DFT results

* Mg₃HfTi₂N₆ (magnesium hafnium titanium nitride) [C2/m, #12]: LDA hole mass (harmonic mean over directions) 0.411 m_e
* Pb5CdS6 [C2/m], (100) surface, 10.1 Å film: r2SCAN ionization potential 5.58 eV
* CrRhPtPd [P4mm]: HSE06 density of states within about 0.4 eV of the Fermi level 0.508 states/eV per atom, largest spin moment on one atom 3.014 μB
* Mg₈Ru₃RhIr₂Au₂ [Pm, #6]: mBEEF (remark: doubtful: it includes the strain energy of another functional's geometry) energy of mixing from Mg4Rh2IrAu and Mg4Ru2IrAu in the R-3m structure -1.188 meV/atom
* NbW₃S₆Se₂ [P6̄m2, #187], neutral Se-on-W antisite defect (SeW) (site 2 of 2), 36-atom cell: GFN1-xTB (tight binding) density of states within about 0.4 eV of the Fermi level 0.364 states/eV per atom
* BaIrP (barium iridium phosphide) [P2₁3, #198], S substitutional on P (SP), 1 in 8: PBEsol density of states within about 0.4 eV of the Fermi level 0.268 states/eV per atom
* Mn₃Fe₂Si₃ (manganese iron silicide) [P6₃/mcm, #193], Bi substitutional on Si (BiSi), 16.7% Bi: PBEsol+DMFT largest lasting moment of a d shell in the paramagnet 3.382 μB, largest instantaneous moment of a d shell 3.567 μB
* ZrAu2Al [Fm-3m]: LDA calculated band gap 0.00 eV
* Hf₂TaSe₄Te₂ [P3m1, #156], neutral Se vacancy (VSe) (site 3 of 4), 36-atom cell, from the pure elements: PET-OMAD-S (machine-learned potential) (remark: doubtful: it includes the strain energy of another functional's geometry) formation energy 3.65 eV
* intermetallic Y₅Sc₃ [P4mm, #99], neutral Sc self-interstitial (Scᵢ), 32-atom cell: PBEsol density of states within about 0.4 eV of the Fermi level 1.568 states/eV per atom
* MgY2O4 [Imma], Zr substituting for Y (6-fold site), 1 in 8: PBEsol calculated widest gap near the Fermi level 3.519 eV, calculated gap between filled and empty levels 0.000 eV
* ordered Si₁.₅Ge₀.₅C [P4̄m2, #115], neutral Ge vacancy (VGe), 48-atom cell: LDA (remark: doubtful) density of states within about 0.4 eV of the Fermi level 0.165 states/eV per atom
* antiperovskite Sr₃NBi: r2SCAN bulk modulus 48 GPa
* Zr₆PtGe₂ (zirconium platinum germanide) [P31m, #157], neutral Pt-on-Zr antisite defect (PtZr) (4-fold site), 27-atom cell, from the pure elements: r2SCAN formation energy -0.41 eV
* UIr₂Ge₂ (uranium iridium germanide) [P4/nmm, #129], (100)-oriented surface, 6.2 Å film: r2SCAN (remark: not the ground state) density of states within about 0.2 eV of the Fermi level 0.721 states/eV per atom, spin polarisation near the Fermi level 47.68 %, largest spin moment on one atom 2.501 μB
* Mg₂Cr₂O₇ (magnesium chromium oxide) [C2/m, #12], (110)-oriented surface, 9.9 Å film: r2SCAN electron affinity 4.60 eV
* La₂GaTe (lanthanum gallium telluride) [R3̄m, #166], (112̄0)-oriented surface, 8.6 Å film: HSE06 work function 2.51 eV
* In3GaTe2S2 [Pm]: PET-OMAD-S+D3(BJ) (machine-learned potential) formation energy -0.34 eV/atom
* Zr₆N₅O [C2/m, #12]: PBEsol density of states within about 0.4 eV of the Fermi level 0.349 states/eV per atom, shear modulus (Hill average) 141.2 GPa, Young's modulus (Hill average) 357.4 GPa, highest zone-centre vibration of the computed cell 552.9 cm⁻¹, Poisson's ratio (Hill average) 0.266, longitudinal speed of sound in a polycrystal 7.722 km/s
* ordered SnCd₀.₂₅Hg₀.₇₅Se₂ [R3m, #160]: r2SCAN+D3(BJ) hole mass (harmonic mean over directions) 0.647 m_e, energy of mixing from SnHgSe2 and SnCdSe2 in the R3m structure 0.535 meV/atom
* intermetallic RhCu₂Zn₅ [C2/m, #12], neutral Zn vacancy (VZn) (next to 4 Cu, 2 Rh and 6 Zn), 32-atom cell, from the pure elements: HSE06 (remark: doubtful: it includes the strain energy of another functional's geometry) formation energy 1.07 eV
* LiH₂OCl [Pmma, #51], N substitutional on O (NO), 1 in 8: PBEsol+D3(BJ) (remark: doubtful: it includes the strain energy of another functional's geometry) substitution energy 4.32 eV
* ordered AlP₀.₂Sb₀.₄As₀.₄ [P1, #1], Ge substitutional on Sb (GeSb) (site 1 of 2), 1 in 6: r2SCAN lattice constant a 4.032 Å, lattice constant b 5.880 Å, lattice constant c 10.89 Å, mean distance from the doped site to its 4 nearest neighbours 2.464 Å, change in volume per atom -1.606 %
* LaPrMo4Si4C2 [I4/mmm]: PET-OMat-S (machine-learned potential) volume 16.4 Å³/atom